Calculated properties

Nb2Ta3C5 (R-3m), neutral V_Ta defect (site 2 of 2), 40-atom cell, chemical potentials of the pure elements
functional: PBE
E_f: 4.54 eV

Nb3Br8 (R-3m), sheet, 1 layer
functional: PBE
remark: doubtful: it includes the strain energy of another functional's geometry
ΔE_f: -1.06 eV/atom

AlGa5N6 (P31m), C_N defect (site 3 of 3), C doping level: 16.7%
functional: AM05
calculated widest band gap in the vicinity of the Fermi level: 2.186 eV
calculated energy separation between the highest filled and lowest empty states: 0.000 eV

antifluorite K2PtCl6 (Fm-3m), neutral Cl vacancy, 36-atom cell
functional: PBEsol
mean radial displacement of the defect's first coordination shell (positive outward): -0.080 Å
maximum displacement of a host atom from its unrelaxed position: 0.206 Å

WTeSe (Pm), sheet, number of layers: 1
functional: PBE+D3(BJ)
remark: doubtful
electron affinity: 4.62 eV

ZnCdBeSe3 (P3m1), (11-20) slab, 7.9 Å thick layer
functional: r²SCAN
avg. NN distance r_NN: 2.339 Å
vertical distance between the film's topmost and bottommost nuclei: 7.003 Å
smallest interatomic separation: 2.157 Å

AlFeCoNi (I4/mmm)
functional: PBE
density of states within about 0.4 eV of the Fermi energy: 0.745 states/eV per atom
DOS spin polarization near E_F: -40.75 %
highest spin moment of any atom: 2.649 Bohr magnetons

GaAl3Sb4 (P-43m)
functional: r²SCAN
cell volume per atom: 29.3 Å3/atom

Nb2InC MAX phase (P63/mmc), neutral Nb-on-In antisite, 32-atom cell
functional: PBE
density of states within about 0.4 eV of the Fermi energy: 0.449 states/eV per atom

iridium dioxide (Pa-3), (110) slab, 5.2 Å thick layer
functional: r²SCAN
remark: doubtful: the cells may differ in a second way, such as a distortion that only some of them made, so their differences needn't come from the stated change
density of states within about 0.2 eV of the Fermi energy: 0.312 states/eV per atom

TiSi (Cmmm), (010) surface, 4.1 Å film
functional: WC
density of states within about 0.2 eV of the Fermi energy: 0.576 states/eV per atom

SnZn2Mg2SiO8 (Imm2)
functional: PBEsol
remark: doubtful: two programs disagree under PBEsol
directional harmonic mean hole mass ⟨1/m_h*⟩⁻¹: 2.153 m0

Ga2In2SSe3 (Cm)
functional: PBE+rVV10L
remark: doubtful: it includes the strain energy of another functional's geometry
ΔE_f: -0.52 eV/atom

SnInPt (Pmmn)
functional: MACE-MPA-0 (machine-learned potential)
G_H: 28.80 GPa
E_Hill: 77.51 GPa

TiZrSi2 (Pmn21), Ta_Ti defect, Ta doping level: 25%
functional: LDA
density of states within about 0.4 eV of the Fermi energy: 0.403 states/eV per atom

Al3ScN4 (Pm-3m)
functional: HSE06
calculated widest band gap in the vicinity of the Fermi level: 3.430 eV
calculated energy separation between the highest filled and lowest empty states: 3.430 eV

HfTaSe2Te2 (Pm), S substituting for Se (next to 2 Hf and 1 Ta), 1 in 8
functional: PBE+D3(BJ)
density of states within about 0.4 eV of the Fermi energy: 0.446 states/eV per atom

rutile germanium oxide (P42/mnm), (110) slab, 6.3 Å thick layer
functional: PBE
valence band maximum below the vacuum level: 8.03 eV

In6Te5S, sheet
functional: PBEsol
calculated band gap E_g: 1.60 eV

SiC (P63/mmc), neutral Si-on-C antisite, 36-atom cell, Si-rich
functional: MACE-MPA-0 (machine-learned potential)
E_f: 4.32 eV

NbRuO4 (Cmmm), (100) slab, 13.0 Å thick layer
functional: PBE
vacuum work function: 5.00 eV

CoNi3Ge2Si2 (Pm)
functional: RPBE
remark: doubtful: it includes the strain energy of another functional's geometry
ΔE_f: -0.34 eV/atom

Mo2SSeTe2 (Cm), In_Mo defect (next to 2 S and 4 Te), In doping level: 25%
functional: r2SCAN+rVV10
calculated energy separation between the highest filled and lowest empty states: 0.000 eV

Pb5S4Te (C2/m), (110) slab, 8.2 Å thick layer
functional: LDA
electron affinity: 3.87 eV